compound  symmetry  method  remark  result
MnPdAs  No. 189  DFT-r2SCAN  the magnetic order is undecided  J<sub>s</sub> 0.98 T; magnitude of the spin polarisation of the Fermi-level density of states 75 %; energetic preference for ferromagnetism over the lowest-lying alternative ordering 4 meV per magnetic atom
Mn<sub>7</sub>(PO<sub>4</sub>)<sub>6</sub>  No. 2  r2SCAN+U  the magnetic order is undecided  J<sub>s</sub> 0.00 T